First-principles data

[r²SCAN+rVV10] pristine W(110), reaction Hf(OtBu)4 → C16H35HfO4* + H* (by C-H scission; Hf(OtBu)4 = tetrakis(tert-butoxo)hafnium) at a full inhibitor layer of (dimethylamino)trimethylsilane (bound by SiMe3(NMe2) → SiC5H14N* + ½ H2; 2.0 per nm²), 1.48 nm² cell: Bader charge of the reacting W atom at the transition state = 0.21 e, Bader charge of the reacting C atom at the transition state = -0.26 e, Bader charge of the reacting H atom at the transition state = -0.16 e